DFT results

CdGa4As4S [R3m] was studied in HSE06, where its calculated least direct gap equals 1.33 eV. Within HSE06, AgAlCr4Se8 [F-43m] is found to have a calculated least direct gap of 1.41 eV. NaCl-type calcium monotelluride was studied in r2SCAN, where its calculated least direct gap equals 3.06 eV. RbYO2 [R-3m] was studied in HSE06, where its calculated least direct gap equals 5.34 eV. Tl3NbO4 [P6_3] was studied in r2SCANh, where its calculated least direct gap equals 4.09 eV, its calculated band gap with spin-orbit coupling equals 3.57 eV, its density equals 6.47 g/cm³ and its energy above competing phases equals 24 meV/atom. BaGeWO6 [P312] was studied in HSE06, where its calculated least direct gap equals 3.78 eV and its calculated band gap with spin-orbit coupling equals 3.75 eV. cation-ordered rocksalt trilithium niobate was studied in HSE06, where its calculated least direct gap equals 5.65 eV, its calculated band gap with spin-orbit coupling equals 5.64 eV, its density equals 4.00 g/cm³ and its energy above competing phases equals -31 meV/atom. Na2HgSnS4 [I-4] was studied in HSEsol, where its calculated least direct gap equals 2.59 eV, its calculated band gap with spin-orbit coupling equals 2.58 eV, its density equals 3.89 g/cm³ and its energy above competing phases equals 27 meV/atom.